Relaxed structures from a DFT study of the reaction B-O + CH3OH → B-OCH3 + H-O of one molecule with one B-O bond in borophosphosilicate glass with three B and two P to 14 Si (modelled as Si28B6P4O75)

They can include metastable forms, forms that only their symmetry keeps from distorting, and reference structures, such as a clean host or a free molecule. Many lattices were held, and may come from another functional. Learned potentials proposed many of the starting structures, and made any amorphous part.

A cell of the film with the gas or its products, at a minimum along the reaction's path (6 B, 1 C, 4 H, 76 O, 4 P and 28 Si atoms), relaxed in r2SCAN+rVV10:
119
Lattice="11.5217 0.0742 -0.0318 0.0749 11.6752 -0.374 -0.0308 -0.3733 11.58" pbc="T T T"
O 4.189 7.912 0.092
Si 8.529 8.162 0.188
Si 0.131 0.867 0.332
O 2.1 3.472 0.342
O 6.217 11.185 0.296
Si 7.163 0.753 0.392
O 1.881 6.853 0.406
O 9.185 9.609 0.445
O 3.609 10.773 0.387
Si 3.662 3.858 0.506
O 3.904 5.461 0.602
P 3.405 6.929 0.817
O 11.137 11.409 0.808
O 8.566 0.468 1.13
O 6.533 2.069 1.126
O 0.161 2.282 1.089
O 9.616 5.195 1.069
B 1.009 3.341 1.167
Si 9.626 10.949 1.206
Si 4.926 11.014 1.264
O 8.318 7.437 1.635
O 4.251 3.21 1.852
O 0.772 4.247 2.155
Si 8.913 6.043 2.248
Si 5.402 2.185 2.28
O 3.353 7.11 2.379
O 5.105 9.88 2.385
O 4.722 0.73 2.491
O 9.598 10.733 2.8
O 7.649 5.237 2.852
O 5.372 5.671 3.138
O 10.056 6.331 3.35
O 2.833 4.853 3.547
Si 1.411 4.127 3.631
B 6.652 5.83 3.58
Si 3.872 6.063 3.553
O 6.021 2.687 3.709
B 5.433 9.793 3.7
O 1.562 2.554 4.002
O 6.502 9.058 4.052
Si 10.434 11.029 4.147
O 11.478 0.476 4.185
O 0.467 4.882 4.681
O 6.952 6.602 4.667
O 11.092 9.651 4.715
O 4.675 10.394 4.7
Si 10.621 5.811 4.77
Si 1.159 1.252 4.872
O 2.421 0.247 4.977
O 3.825 6.886 5.001
O 7.121 0.93 5.063
O 8.79 8.467 5.111
P 6.08 2.117 5.163
Si 7.224 8.117 5.154
O 4.699 1.415 5.337
O 9.433 11.513 5.314
O 9.498 4.879 5.439
Si 3.87 0.055 5.63
O 4.513 4.578 5.577
O 11.001 7.132 5.63
Si 10.298 8.584 5.654
O 9.116 2.373 6.144
Si 8.335 0.969 6.205
O 6.469 3.016 6.237
P 4.226 5.872 6.183
O 0.703 1.719 6.345
H 4.509 9.285 6.281
O 6.696 8.396 6.64
Si 9.398 3.865 6.702
H 2.48 8.103 6.796
O 2.943 5.829 7.107
O 5.296 6.518 7.051
O 4.419 8.819 7.139
O 3.744 -0.181 7.22
O 10.338 9.074 7.189
O 10.907 3.873 7.352
B 5.696 7.858 7.484
O 7.697 0.507 7.605
Si 0.589 2.758 7.559
C 3.038 8.65 7.554
O 8.328 4.521 7.687
H 2.614 9.64 7.707
O 1.983 3.49 7.774
Si 2.868 4.71 8.3
O 10.639 -0.122 8.358
Si 10.134 10.067 8.416
O 5.941 10.846 8.387
H 3.077 8.103 8.494
Si 4.492 0.012 8.65
O 4.345 4.192 8.604
Si 7.443 11.407 8.611
O 4.85 1.576 8.73
O 8.583 10.252 8.827
O 0.376 1.849 8.922
O 9.373 2.031 8.862
O 5.909 7.98 8.863
P 10.535 1.218 9.176
Si 7.74 4.563 9.179
Si 5.122 3.016 9.387
O 3.554 11.16 9.411
O 6.673 3.386 9.461
O 7.032 5.979 9.461
O 2.245 5.385 9.613
O 11.07 9.587 9.636
B 6.692 7.281 9.72
O 0.581 7.406 9.838
B 0.656 8.761 9.95
O 8.997 4.395 10.18
O 1.841 9.324 10.316
O 7.32 0.581 10.381
O 10.575 0.759 10.646
Si 1.151 6.083 10.554
Si 2.682 10.659 10.665
O 11.481 5.106 10.802
O 4.458 2.908 10.857
O 7.176 7.908 10.857
O 9.585 6.871 10.977
Si 9.902 5.286 11.135
O 1.567 0.169 11.378

A cell of the film with the gas or its products, at a minimum along the reaction's path (6 B, 1 C, 4 H, 76 O, 4 P and 28 Si atoms), relaxed in r2SCAN+rVV10:
119
Lattice="11.5217 0.0742 -0.0318 0.0749 11.6752 -0.374 -0.0308 -0.3733 11.58" pbc="T T T"
O 2.117 3.426 0.202
Si 8.591 8.175 0.228
O 3.896 10.513 0.193
O 6.448 11.152 0.204
Si 7.293 0.799 0.341
O 4.256 7.771 0.252
Si 0.397 0.764 0.375
Si 3.696 3.726 0.371
O 1.944 6.642 0.412
O 9.27 9.609 0.442
O 4.019 5.308 0.553
O 11.264 11.329 0.771
P 3.444 6.73 0.85
O 8.745 0.532 0.985
O 6.6 2.05 1.12
O 9.529 5.154 1.078
Si 5.147 10.854 1.125
Si 9.725 10.978 1.136
B 1.222 3.23 1.227
O 0.485 2.092 1.301
O 4.199 3.039 1.736
O 8.343 7.467 1.672
Si 5.386 2.058 2.189
O 1.124 4.173 2.213
O 4.783 0.568 2.325
Si 8.895 6.052 2.262
O 5.509 9.758 2.27
O 3.3 6.812 2.424
O 9.584 10.845 2.738
O 7.63 5.288 2.925
O 10.094 6.332 3.302
O 5.351 5.504 3.414
O 5.917 2.597 3.629
B 6.638 5.898 3.638
B 5.38 9.882 3.626
Si 3.858 5.979 3.711
Si 1.498 4.057 3.779
O 2.949 4.708 4.032
O 11.506 0.525 4.13
O 4.254 10.469 4.145
Si 10.414 11.134 4.084
O 1.652 2.498 4.151
O 6.902 6.916 4.488
O 6.351 9.453 4.475
O 0.413 4.853 4.667
Si 10.624 5.875 4.748
O 11.082 9.765 4.656
Si 1.074 1.269 5.009
O 3.713 6.981 5.019
O 8.799 8.617 4.989
P 5.895 2.119 5.113
O 7.023 1.02 5.152
O 4.555 1.33 5.214
Si 7.239 8.314 5.175
O 2.233 0.249 5.464
O 9.441 5.049 5.459
Si 3.803 -0.064 5.582
O 9.364 0.037 5.607
O 11.007 7.238 5.553
Si 10.291 8.694 5.587
O 6.063 3.16 6.109
H 1.757 9.086 6.056
Si 8.305 1.092 6.2
O 8.92 2.574 6.181
O 0.362 1.891 6.311
O 5.394 5.729 6.509
P 4.272 6.648 6.455
Si 9.282 4.05 6.724
O 4.236 11.157 6.705
O 6.975 8.294 6.784
O 4.602 8.06 7.039
O 10.242 9.241 7.091
C 1.847 9.366 7.107
O 3.005 6.149 7.282
H 1.288 10.281 7.293
O 1.857 3.782 7.398
O 10.758 4.05 7.434
H 2.882 9.492 7.391
Si 0.478 2.967 7.493
O 7.765 0.574 7.612
B 5.917 8.111 7.609
O 8.204 4.711 7.699
H 1.759 7.492 7.792
O 1.251 8.319 7.915
Si 2.844 4.765 8.203
O 10.892 -0.047 8.386
O 4.234 4.045 8.449
Si 10.307 10.147 8.404
O 6.158 10.773 8.444
O 4.919 1.471 8.544
Si 4.684 -0.126 8.559
O 9.502 1.991 8.932
O 0.501 2.059 8.875
O 5.993 7.981 8.936
O 8.801 10.429 8.929
Si 7.531 -0.181 9.014
P 10.746 1.289 9.205
Si 5.093 2.92 9.222
Si 7.657 4.596 9.206
O 6.619 3.377 9.334
O 3.691 11.088 9.286
B 0.902 8.598 9.534
O 11.286 9.532 9.496
O 2.198 5.212 9.6
O 6.916 5.953 9.667
O 0.598 7.28 9.923
B 6.72 7.285 9.86
O 2.082 9.146 10.087
O 8.935 4.373 10.168
O 7.371 0.736 10.345
Si 2.878 10.451 10.538
Si 1.139 5.951 10.578
O 10.917 0.883 10.679
O 4.467 2.769 10.71
O 11.438 5.008 10.85
O 7.209 7.96 10.939
O 9.56 6.822 10.99
Si 9.859 5.232 11.144
O 1.8 -0.048 11.419

A cell of the film after the reaction (6 B, 1 C, 4 H, 76 O, 4 P and 28 Si atoms), relaxed in r2SCAN+rVV10:
119
Lattice="11.5217 0.0742 -0.0318 0.0749 11.6752 -0.374 -0.0308 -0.3733 11.58" pbc="T T T"
Si 8.608 8.225 0.08
O 2.049 3.376 0.191
O 4.274 7.621 0.207
O 1.931 6.56 0.348
Si 3.64 3.601 0.413
O 9.265 9.66 0.387
O 3.999 10.313 0.392
Si 7.233 0.679 0.475
O 2.11 0.463 0.563
Si 0.529 0.777 0.593
O 3.974 5.18 0.597
O 6.53 10.99 0.554
P 3.426 6.62 0.822
O 9.715 5.234 0.872
O 11.272 11.355 0.883
O 8.763 0.563 0.977
B 1.143 3.278 1.225
Si 9.713 10.997 1.16
O 6.503 1.913 1.252
O 0.294 2.215 1.307
Si 5.18 10.698 1.411
O 8.4 7.443 1.491
O 4.095 2.881 1.781
Si 8.951 6.019 2.061
O 1.163 4.224 2.208
Si 5.281 1.934 2.319
O 3.26 6.748 2.384
O 4.726 0.433 2.526
O 7.645 5.183 2.563
O 5.469 9.626 2.598
O 9.518 10.823 2.754
O 5.391 5.417 3.214
O 10.047 6.238 3.221
B 6.693 5.831 3.308
Si 3.927 5.917 3.622
O 5.752 2.503 3.775
Si 1.518 4.063 3.777
O 2.984 4.691 4.04
O 7.054 6.907 4.041
B 5.322 9.718 3.967
O 11.385 0.577 4.108
O 1.629 2.49 4.121
Si 10.35 11.133 4.103
O 4.197 10.322 4.475
O 0.413 4.854 4.647
Si 10.582 5.827 4.679
O 11.107 9.806 4.672
O 8.823 8.738 4.841
O 6.249 9.231 4.832
O 3.939 6.952 4.902
Si 0.99 1.284 4.98
Si 7.367 8.084 5.09
O 6.929 0.911 5.255
P 5.783 1.996 5.256
O 2.098 0.215 5.446
O 4.461 1.197 5.413
O 9.424 4.956 5.39
O 10.928 7.207 5.466
Si 10.284 8.694 5.533
O 9.295 -0.008 5.653
Si 3.624 -0.15 5.782
O 0.265 1.951 6.249
O 8.834 2.51 6.247
Si 8.228 1.023 6.28
O 5.981 3.015 6.268
O 5.607 5.606 6.26
P 4.457 6.498 6.319
O 7.481 7.516 6.595
H 2.688 8.836 6.597
Si 9.18 4.022 6.689
H 6.995 6.678 6.743
O 3.187 5.914 7.029
O 4.748 7.838 7.025
O 3.82 11.17 6.978
O 10.293 9.153 7.082
O 1.721 3.802 7.421
Si 0.36 2.958 7.487
O 10.601 3.994 7.501
O 8.051 4.711 7.587
H 1.533 7.978 7.649
C 2.248 8.802 7.596
O 7.757 0.59 7.752
H 1.744 9.755 7.782
Si 2.839 4.728 8.103
O 10.753 -0.095 8.384
O 4.149 3.911 8.45
B 4.484 8.157 8.364
Si 10.183 10.091 8.372
O 5.998 10.69 8.391
O 4.925 1.401 8.628
O 3.243 8.633 8.615
Si 4.519 -0.158 8.735
Si 7.456 11.377 8.679
O 0.429 1.993 8.807
O 8.649 10.282 8.853
Si 7.512 4.705 9.105
Si 5.058 2.866 9.268
O 5.393 8.045 9.34
P 10.833 1.144 9.365
O 6.55 3.438 9.372
O 2.281 5.416 9.441
O 6.696 6.071 9.406
O 9.553 1.797 9.593
O 11.072 9.514 9.57
O 3.648 11.207 9.64
B 6.448 7.345 9.852
O 0.751 7.483 9.95
O 8.826 4.579 10.03
B 0.689 8.836 10.053
Si 1.202 6.041 10.449
O 7.155 0.498 10.454
O 11.451 5.12 10.511
O 0.018 0.477 10.628
O 1.71 9.549 10.589
O 4.441 2.688 10.757
O 9.639 6.956 10.818
O 7.213 7.968 10.804
Si 9.897 5.353 10.922
Si 2.906 10.569 10.942

A cell of the film with the gas or its products, at a minimum along the reaction's path (6 B, 1 C, 4 H, 76 O, 4 P and 28 Si atoms), relaxed in r2SCAN+rVV10:
119
Lattice="11.586 -0.1033 0.2494 -0.1051 11.793 0.2544 0.2481 0.2535 11.7058" pbc="T T T"
O 8.522 1.268 0.486
Si 7.45 2.488 0.46
O 0.088 9.799 0.472
Si 1.964 7.118 0.762
O 0.387 6.853 0.939
O 2.258 8.743 0.857
O 1.992 11.219 0.909
O 6.019 1.898 1.026
H 2.598 3.571 1.016
O 9.679 8.108 1.089
Si 5.545 10.437 1.237
O 7.142 10.751 1.277
O 7.915 3.708 1.382
B 6.063 7.79 1.389
O 0.236 1.083 1.734
O 5.297 8.904 1.659
O 9.691 5.56 1.85
Si 10.505 6.923 1.83
O 2.83 6.396 1.926
Si 1.566 0.21 1.99
O 4.908 11.465 2.321
Si 5.665 1.126 2.418
O 2.739 1.224 2.36
Si 9.071 4.184 2.407
O 6.278 6.928 2.424
O 10.157 2.988 2.463
O 9.507 0.385 2.993
Si 10.659 1.541 2.956
O 6.996 1.008 3.288
O 4.682 2.018 3.342
B 3.329 1.86 3.396
O 10.769 7.458 3.372
O 1.18 10.927 3.409
Si 2.845 6.383 3.549
O 8.383 4.436 3.84
Si 8.255 0.361 4.021
Si 5.814 7.204 3.969
O 1.523 7.273 3.981
O 4.202 7.044 4.104
O 2.671 4.93 4.192
O 2.636 2.364 4.445
O 6.18 8.69 4.448
O 11.134 1.705 4.52
O 11.399 5.261 4.48
P 11.604 6.703 4.464
B 1.581 10.674 4.687
O 7.841 10.663 4.79
O 6.631 6.167 4.88
O 2.828 11.047 5.099
Si 2.931 3.743 5.248
Si 7.653 4.957 5.172
O 8.642 1.328 5.267
Si 6.62 9.848 5.464
O 0.676 10.059 5.501
O 4.457 3.898 5.745
O 5.389 10.885 5.684
Si 10.109 1.764 5.78
O 6.826 3.738 5.824
O 11.228 7.471 5.753
B 5.602 3.305 6.218
O 8.781 5.426 6.256
Si 3.899 10.895 6.316
Si 0.398 8.735 6.363
O 10.109 3.178 6.518
O 1.912 3.714 6.508
O 10.551 0.638 6.882
O 1.784 8.142 6.899
O 7.095 9.19 6.861
O 3.816 0.331 7.076
O 5.561 2.257 7.083
O 3.717 9.51 7.106
Si 9.547 4.461 7.314
B 2.9 8.546 7.585
O 0.967 1.505 7.79
O 10.935 8.934 7.766
Si 1.795 2.913 7.909
Si 4.454 1.508 7.986
O 10.855 5.182 8.002
P 11.102 0.876 8.334
O 3.249 2.49 8.443
Si 7.327 9.464 8.432
O 8.497 4.053 8.454
O 3.241 7.907 8.724
O 8.788 10.137 8.663
O 0.96 3.834 8.945
O 1.173 6.269 8.918
Si 10.339 9.819 8.947
O 6.155 10.458 8.938
O 5.934 4.559 8.971
O 3.655 5.341 9.066
O 11.207 11.202 9.076
O 10.3 1.71 9.217
O 5.179 0.961 9.312
P 11.68 5.038 9.337
O 7.278 8.1 9.276
B 4.97 5.398 9.477
Si 2.686 6.588 9.458
Si 7.445 4.405 9.603
Si 5.965 11.542 10.122
O 5.333 6.526 10.196
O 7.566 0.19 10.316
O 10.549 8.997 10.322
O 7.817 5.801 10.355
Si 6.836 7.084 10.447
O 2.14 10.27 10.37
O 10.91 5.083 10.567
O 7.391 3.212 10.673
H 2.427 4.149 11.027
O 2.645 6.815 11.044
O 4.441 4.03 11.381
O 5.235 10.937 11.443
H 2.984 2.533 11.485
H 5.046 3.348 11.713
C 3.109 3.605 11.679
Si 10.463 9.546 11.834
P 1.844 10.205 11.791
O 9.639 10.917 11.792
O 6.861 7.849 11.864
Si 8.327 11.821 11.93

A cell of the film with the gas or its products, at a minimum along the reaction's path (6 B, 1 C, 4 H, 76 O, 4 P and 28 Si atoms), relaxed in r2SCAN+rVV10:
119
Lattice="11.586 -0.1033 0.2494 -0.1051 11.793 0.2544 0.2481 0.2535 11.7058" pbc="T T T"
O 8.372 1.243 0.433
Si 7.264 2.431 0.431
H 5.903 5.123 0.435
O -0.033 9.648 0.501
O 0.135 6.748 0.642
C 4.865 5.267 0.744
Si 1.751 6.882 0.68
O 4.532 6.644 0.846
B 5.447 7.652 0.772
O 2.102 8.492 0.853
O 5.868 1.83 1.026
O 1.905 10.987 1.004
O 9.494 8.065 1.108
Si 5.472 10.341 1.195
O 7.773 3.66 1.335
O 7.062 10.686 1.252
O 5.146 8.797 1.489
O 0.105 0.967 1.642
H 4.751 4.792 1.727
Si 10.382 6.859 1.748
O 9.484 5.542 1.871
O 2.288 6.026 1.935
Si 1.421 0.09 1.988
O 2.586 1.121 2.345
O 4.845 11.345 2.315
Si 5.545 1.035 2.402
O 10.025 2.915 2.398
Si 8.931 4.104 2.371
H 7.484 6.7 2.486
O 6.526 6.82 2.521
O 9.359 0.3 2.871
Si 10.523 1.444 2.852
O 10.835 7.391 3.246
O 6.886 1.009 3.28
O 4.537 1.884 3.342
B 3.187 1.724 3.396
Si 2.691 6.17 3.489
O 0.965 10.889 3.462
O 8.235 4.372 3.801
O 4.17 6.746 3.751
Si 8.12 0.217 3.91
Si 5.754 7.031 3.947
O 1.497 7.159 4.075
O 2.549 4.774 4.243
O 10.997 1.579 4.415
O 11.29 5.194 4.42
P 11.552 6.628 4.418
O 2.51 2.203 4.473
O 5.87 8.53 4.498
O 7.599 10.491 4.492
B 1.4 10.598 4.717
O 6.491 6.044 4.994
O 2.673 10.916 5.096
Si 7.538 4.824 5.18
O 8.575 0.987 5.265
Si 2.832 3.581 5.269
Si 6.443 9.758 5.349
O 0.507 9.991 5.552
O 5.24 10.807 5.639
Si 10.023 1.549 5.712
O 4.372 3.74 5.729
O 11.089 7.412 5.674
O 6.742 3.554 5.762
B 5.518 3.12 6.154
O 8.682 5.256 6.257
Si 0.276 8.616 6.349
Si 3.76 10.773 6.296
O 9.924 2.97 6.424
O 1.84 3.586 6.548
O 7.078 9.216 6.726
O 10.629 0.49 6.795
O 1.69 8.021 6.806
O 5.486 2.052 6.989
O 3.674 0.195 7.073
O 3.615 9.385 7.098
Si 9.436 4.239 7.277
B 2.755 8.444 7.558
O 0.976 1.364 7.813
O 10.874 8.735 7.826
Si 4.388 1.357 7.943
Si 1.768 2.785 7.95
O 10.781 4.897 7.951
P 11.103 0.736 8.273
Si 7.366 9.444 8.287
O 3.242 2.387 8.446
O 8.382 3.849 8.424
O 8.792 10.185 8.509
O 2.995 7.849 8.746
O 5.815 4.454 8.839
O 3.567 5.29 8.918
O 1.017 6.108 8.867
Si 10.281 9.731 8.924
O 6.144 10.286 8.928
O 0.927 3.68 9.005
O 7.509 8.016 9.015
O 11.215 11.069 9.032
O 10.249 1.576 9.1
B 4.919 5.45 9.118
O 5.167 0.816 9.23
P 11.568 4.837 9.313
Si 2.523 6.459 9.396
Si 7.312 4.29 9.522
O 5.336 6.651 9.634
Si 6.83 7.085 10.13
Si 5.942 11.414 10.075
O 7.69 5.717 10.212
O 10.355 8.957 10.338
O 2.037 10.118 10.422
O 10.752 4.894 10.512
O 7.435 11.866 10.517
O 7.181 3.168 10.65
O 2.524 6.545 10.996
O 5.18 10.884 11.399
O 6.71 7.902 11.526
H 4.429 5.032 11.75
P 1.73 10.011 11.838
O 9.598 10.92 11.842
Si 10.322 9.494 11.856
Si 8.245 11.771 11.916

A cell of the film after the reaction (6 B, 1 C, 4 H, 76 O, 4 P and 28 Si atoms), relaxed in r2SCAN+rVV10:
119
Lattice="11.586 -0.1033 0.2494 -0.1051 11.793 0.2544 0.2481 0.2535 11.7058" pbc="T T T"
O 8.37 1.215 0.445
Si 7.273 2.414 0.426
H 5.937 5.126 0.478
O -0.04 9.629 0.521
O 0.142 6.759 0.601
Si 1.755 6.876 0.663
C 4.895 5.253 0.778
B 5.423 7.65 0.772
O 2.111 8.485 0.839
O 4.537 6.624 0.87
O 5.87 1.817 1.013
O 1.9 10.978 0.997
O 9.484 8.03 1.117
Si 5.444 10.341 1.188
O 7.774 3.644 1.329
O 7.042 10.658 1.252
O 5.108 8.799 1.477
O 0.096 0.94 1.648
Si 10.398 6.82 1.733
H 4.78 4.783 1.763
O 9.559 5.476 1.847
O 2.274 6.02 1.926
Si 1.42 0.075 1.987
O 2.579 1.115 2.339
O 4.827 11.345 2.311
Si 5.539 1.033 2.393
O 10.01 2.877 2.406
Si 8.934 4.085 2.365
H 7.411 7.407 2.409
O 6.599 6.897 2.534
O 9.354 0.267 2.878
Si 10.515 1.414 2.86
O 10.86 7.357 3.226
O 6.878 0.992 3.274
O 4.532 1.89 3.325
B 3.182 1.723 3.386
Si 2.7 6.164 3.475
O 0.978 10.87 3.462
O 4.19 6.726 3.712
O 8.246 4.354 3.796
Si 8.111 0.202 3.912
Si 5.763 7.044 3.939
O 1.517 7.159 4.076
O 2.557 4.769 4.23
O 10.989 1.548 4.424
P 11.57 6.629 4.423
O 2.509 2.199 4.465
O 11.311 5.196 4.471
O 5.849 8.53 4.531
O 7.591 10.475 4.493
B 1.416 10.607 4.722
O 6.474 6.026 4.97
O 2.691 10.93 5.089
Si 7.537 4.82 5.161
O 8.561 0.978 5.265
Si 2.834 3.578 5.26
Si 6.44 9.758 5.371
O 11.095 7.453 5.65
O 0.528 10.023 5.579
Si 10.008 1.54 5.717
O 4.374 3.739 5.716
O 5.249 10.819 5.662
O 6.745 3.552 5.758
B 5.52 3.122 6.147
O 8.678 5.263 6.241
Si 0.275 8.638 6.35
Si 3.762 10.78 6.303
O 9.914 2.968 6.417
O 1.844 3.58 6.54
O 7.09 9.218 6.739
O 10.599 0.486 6.814
O 1.68 8.025 6.814
O 5.48 2.055 6.984
O 3.669 0.195 7.085
O 3.609 9.385 7.09
Si 9.437 4.249 7.26
B 2.754 8.442 7.555
O 0.962 1.365 7.805
O 10.863 8.749 7.821
Si 4.386 1.363 7.944
Si 1.763 2.782 7.942
O 10.788 4.904 7.927
P 11.091 0.738 8.284
Si 7.361 9.439 8.305
O 3.233 2.383 8.449
O 8.391 3.869 8.417
O 8.783 10.178 8.545
O 3.009 7.838 8.735
O 5.822 4.442 8.848
O 3.572 5.276 8.908
O 1.024 6.108 8.858
Si 10.28 9.729 8.939
O 6.133 10.284 8.932
O 0.921 3.682 8.993
O 7.493 8.007 9.026
O 11.206 11.073 9.049
O 10.246 1.581 9.118
B 4.92 5.433 9.126
O 5.176 0.828 9.226
P 11.567 4.843 9.295
Si 2.533 6.449 9.386
Si 7.323 4.286 9.525
O 5.329 6.631 9.658
Si 6.821 7.075 10.144
Si 5.936 11.417 10.075
O 7.686 5.711 10.23
O 10.367 8.941 10.345
O 2.006 10.111 10.416
O 10.744 4.905 10.489
O 7.43 11.853 10.525
O 7.207 3.148 10.64
O 2.544 6.534 10.986
O 5.159 10.895 11.393
O 6.695 7.905 11.535
H 4.47 5.001 11.785
P 1.719 10.001 11.836
Si 10.32 9.466 11.868
O 9.582 10.884 11.858
Si 8.236 11.746 11.926

A cell of the film with the gas or its products, at a minimum along the reaction's path (6 B, 1 C, 4 H, 76 O, 4 P and 28 Si atoms), relaxed in r2SCAN+rVV10:
119
Lattice="11.586 -0.1033 0.2494 -0.1051 11.793 0.2544 0.2481 0.2535 11.7058" pbc="T T T"
Si 7.294 2.394 0.448
O 8.379 1.187 0.483
O -0.053 9.694 0.573
Si 1.762 6.989 0.75
O 2.11 8.595 0.86
O 5.867 1.826 1.001
O 0.188 6.755 0.956
O 1.898 11.063 1.002
O 9.495 8.038 1.125
Si 5.391 10.405 1.187
B 5.901 7.778 1.279
O 6.991 10.689 1.258
O 7.763 3.627 1.354
O 5.137 8.867 1.61
O 0.082 0.929 1.698
O 9.494 5.482 1.864
O 2.647 6.223 1.877
Si 10.314 6.842 1.853
Si 1.42 0.098 2.031
O 10.071 2.882 2.318
O 6.082 6.845 2.257
O 4.737 11.412 2.275
Si 5.497 1.072 2.384
O 2.557 1.162 2.377
Si 8.957 4.049 2.352
O 9.327 0.306 2.911
Si 10.502 1.435 2.88
O 6.819 0.942 3.27
O 4.519 1.959 3.321
B 3.173 1.772 3.409
O 10.586 7.362 3.392
Si 2.647 6.22 3.486
O 1.003 10.863 3.482
O 8.33 4.156 3.832
Si 5.686 7.045 3.821
Si 8.079 0.23 3.936
O 1.358 7.143 3.931
O 4.057 6.854 4.024
O 2.482 4.794 4.177
O 6.02 8.485 4.443
O 10.927 1.621 4.455
O 2.503 2.228 4.5
O 11.225 5.156 4.481
P 11.431 6.599 4.47
O 6.54 5.95 4.615
O 7.655 10.495 4.581
B 1.415 10.553 4.745
Si 7.54 4.773 5.079
O 2.687 10.852 5.131
O 8.47 1.088 5.255
Si 2.769 3.634 5.258
Si 6.485 9.722 5.373
O 0.497 9.954 5.558
O 5.256 10.745 5.618
Si 9.922 1.604 5.732
O 4.309 3.845 5.711
H 3.763 6.885 5.704
O 6.666 3.611 5.772
O 11.07 7.372 5.752
B 5.433 3.171 6.129
O 8.612 5.306 6.19
Si 3.786 10.663 6.321
Si 0.314 8.583 6.383
O 9.844 3.014 6.473
O 1.771 3.626 6.529
H 5.804 7.299 6.488
O 3.775 6.829 6.687
O 1.715 7.932 6.703
O 10.443 0.498 6.817
O 7.058 9.15 6.777
O 5.361 2.081 6.929
O 3.701 9.244 7.031
H 5.431 5.675 7.122
C 5.146 6.723 7.123
Si 9.359 4.326 7.262
B 2.944 8.107 7.367
O 3.6 11.878 7.362
O 0.841 1.372 7.739
Si 4.324 1.334 7.917
Si 1.665 2.773 7.904
O 10.704 4.968 7.948
O 10.928 8.718 7.872
H 5.167 7.158 8.114
P 10.976 0.742 8.274
O 3.13 2.326 8.387
O 8.273 4.009 8.398
Si 7.252 9.358 8.367
O 8.729 9.952 8.648
O 2.958 7.802 8.741
O 0.974 6.093 8.889
O 6.094 10.352 8.896
O 0.821 3.665 8.96
Si 10.281 9.665 8.972
O 11.094 11.08 9.037
O 10.159 1.586 9.134
O 5.737 4.419 9.107
O 5.142 0.881 9.224
O 3.49 5.218 9.175
O 7.114 7.951 9.154
P 11.502 4.848 9.305
B 4.805 5.328 9.527
Si 2.461 6.471 9.456
Si 7.301 4.313 9.624
Si 5.893 11.455 10.064
O 5.188 6.438 10.264
O 7.668 5.721 10.364
Si 6.708 7.02 10.411
O 10.454 8.912 10.388
O 1.951 10.204 10.425
O 10.69 4.897 10.508
O 7.387 11.873 10.534
O 7.32 3.095 10.644
O 2.409 6.659 11.043
O 5.122 10.881 11.377
O 6.736 7.901 11.759
P 1.697 10.094 11.848
O 9.527 10.849 11.831
Si 10.333 9.472 11.891
Si 8.207 11.742 11.925

A cell of the film with the gas or its products, at a minimum along the reaction's path (6 B, 1 C, 4 H, 76 O, 4 P and 28 Si atoms), relaxed in r2SCAN+rVV10:
119
Lattice="11.586 -0.1033 0.2494 -0.1051 11.793 0.2544 0.2481 0.2535 11.7058" pbc="T T T"
O 8.348 1.15 0.501
Si 7.259 2.358 0.495
O -0.071 9.698 0.548
O 0.183 6.669 0.748
Si 1.767 6.964 0.818
O 9.494 7.975 0.98
O 2.043 8.576 1.02
O 1.891 11.044 1.04
O 5.839 1.776 1.056
Si 5.39 10.34 1.192
B 5.965 7.724 1.267
O 6.992 10.624 1.255
O 7.728 3.583 1.418
O 5.147 8.79 1.566
O 0.118 0.969 1.675
Si 10.338 6.797 1.708
O 9.493 5.463 1.827
Si 1.44 0.131 2.043
O 2.545 6.174 1.983
O 10.07 2.895 2.328
O 6.248 6.864 2.285
O 4.74 11.327 2.302
Si 5.5 0.983 2.429
O 2.587 1.187 2.38
Si 8.945 4.052 2.367
O 9.39 0.301 2.897
Si 10.538 1.455 2.867
O 10.716 7.421 3.174
O 6.859 0.832 3.251
B 3.192 1.772 3.443
O 4.554 1.841 3.426
O 0.99 10.932 3.536
Si 2.685 6.313 3.589
Si 5.754 7.079 3.827
Si 8.154 0.211 3.93
O 8.377 4.221 3.864
O 4.137 6.934 3.917
O 1.409 7.296 3.984
O 2.482 4.909 4.304
O 10.978 1.641 4.439
P 11.454 6.789 4.396
O 6.067 8.55 4.413
O 2.498 2.329 4.467
O 11.224 5.361 4.57
O 7.828 10.472 4.636
O 6.604 6.015 4.678
B 1.581 10.698 4.741
O 2.85 11.173 4.963
Si 7.582 4.812 5.127
O 8.508 1.138 5.213
Si 2.79 3.693 5.295
Si 6.587 9.744 5.359
O 10.95 7.753 5.499
O 5.419 10.867 5.54
Si 9.963 1.631 5.705
O 4.341 3.822 5.727
O 0.905 10.016 5.706
O 6.697 3.624 5.769
H 3.794 8.627 5.887
B 5.473 3.163 6.126
Si 3.914 10.812 6.149
O 8.641 5.296 6.277
Si 0.275 8.677 6.325
H 5.483 7.224 6.376
O 9.911 3.034 6.456
O 1.804 3.639 6.579
O 3.495 6.693 6.583
O 3.668 9.269 6.605
O 10.456 0.499 6.785
O 1.389 7.635 6.759
O 7.032 9.135 6.787
O 5.411 2.056 6.914
H 5.189 5.633 7.079
C 4.844 6.663 7.052
Si 9.378 4.279 7.324
B 2.584 7.388 7.339
O 3.706 11.807 7.383
O 0.872 1.343 7.69
O 10.83 8.914 7.729
Si 4.385 1.312 7.914
Si 1.701 2.735 7.913
H 4.915 7.141 8.026
O 10.698 4.892 8.101
P 10.984 0.79 8.237
O 3.164 2.268 8.37
O 8.255 3.879 8.403
Si 7.215 9.336 8.376
O 2.762 7.578 8.683
O 8.662 9.991 8.682
Si 10.23 9.742 8.939
O 6.038 10.301 8.921
O 10.19 1.704 9.043
O 0.858 3.553 9.024
O 5.717 4.341 9.085
O 7.113 7.911 9.122
O 11.034 11.155 9.081
O 5.178 0.877 9.236
O 3.447 5.087 9.291
O 0.874 5.943 9.285
P 11.443 4.646 9.478
B 4.792 5.246 9.525
Si 7.282 4.235 9.615
Si 2.425 6.327 9.628
Si 5.882 11.422 10.081
O 5.19 6.388 10.194
O 7.668 5.665 10.301
O 10.493 8.931 10.305
Si 6.707 6.962 10.362
O 2.042 10.091 10.503
O 7.38 11.834 10.537
O 10.572 4.523 10.632
O 7.266 3.07 10.697
O 2.625 6.719 11.151
O 5.106 10.869 11.396
O 6.745 7.813 11.727
Si 10.342 9.455 11.821
O 9.518 10.823 11.798
P 1.703 10.052 11.913
Si 8.193 11.705 11.931
